Calculated properties

DSH gives ZrRuTe (F-43m) (+2.4% uniaxial strain along [111]) a calculated energy band gap of 1.4 eV.
GW (G0W0@PBE) gives thortveitite (scandium disilicate) a calculated energy band gap of 7.3 eV.
HSE06 predicts that aluminum monoxycarbide (#166) (+2% (11-20) biaxial strain) has a calculated energy band gap of 1.5 eV.
evGW0@r2SCAN predicts that ordered BCl$_{1.5}$I$_{1.5}$ (#6) (under an applied pressure of 4.5 GPa) has a calculated energy band gap of 4.6 eV.
DD-RSH-CAM predicts that InBN$_{2}$ (#115) (uniaxial [001] strain of -1.5%) has a calculated energy band gap of 2.1 eV.
HSE06 gives Cd2SeTe (P-4m2) (-1.5% uniaxial strain along [001]) a calculated energy band gap of 1.3 eV.
GW (G0W0@HSE06) predicts that Cd$_{3}$LiRbO$_{4}$ (#8) has a calculated energy band gap of 2.3 eV.
HSE06 gives Sr$_{2}$SbI (#166) a calculated energy band gap of 1.8 eV.
PBE0 gives Sc$_{2}$SiGeSe$_{6}$ (#146) ((0001) biaxial strain, ε$_{∥}$ = -4.5%, ε$_{⊥}$ = 0) a calculated energy band gap of 2.2 eV.
HSE03 gives Al$_{3}$Pd$_{2}$Sc (#191) a calculated energy band gap of 0.0 eV.
HSE06 predicts that Cd$_{4}$Zn$_{2}$SeTe$_{5}$ (#156) has a calculated energy band gap of 1.4 eV.
r2SCAN+D3(BJ) gives POF (P21) a calculated energy band gap of 4.3 eV.
HSE12 predicts that TiGe (#198) (keeping the CrGe lattice) has a calculated energy band gap of 0.0 eV.
r2SCAN+D3(BJ)-ATM predicts that K$_{2}$RbCsI$_{4}$ (#10) (under an applied pressure of 4 GPa) has a calculated energy band gap of 4.6 eV.
RS-DDH+SOC predicts that silver lanthanum molybdate (#82) (under an applied pressure of 20 GPa) has a calculated energy band gap of 3.3 eV.
LDA predicts that Bi$_{2}$GeO$_{5}$ (#36) has a calculated energy band gap of 2.3 eV. When Bi2GeO5 (orthorhombic, Cmc21) is measured, the optical gap is 3.35 eV (powder, nanostructure, from absorption edge near 370 nm, nanosheet microflowers, UV-vis diffuse reflectance).
SCAN predicts that ordered Mg$_{0.4}$Hg$_{0.6}$O (#139) has a calculated energy band gap of 0.0 eV.
HSE06 predicts that BaSrS2O8 (R-3) (at 5 GPa) has a calculated energy band gap of 8.3 eV.
revTPSS predicts that NiRuBaGe$_{2}$ (#119) has a calculated energy band gap of 0.0 eV.
HSE06 predicts that palmierite-type strontium orthovanadate has a calculated energy band gap of 5.3 eV. Experiment gives it an optical gap of 3.85 eV (rhombohedral, fundamental absorption boundary, optical absorption).
GFN1-xTB (tight binding) predicts that beta-silicon nitride (+1.5% (0001) biaxial strain) has a calculated energy band gap of 4.5 eV. Experimentally, unstrained Si3N4 (amorphous) has a band gap of 5.0 eV (approximate value).
GW (G0W0@r2SCAN) gives GaTlSSe (#12) a calculated energy band gap of 1.1 eV.
HSE06 gives Au$_{4}$BP (#123) a calculated energy band gap of 0.0 eV.
OFR2 predicts that LaNaO2 (R-3m) has a calculated energy band gap of 2.0 eV.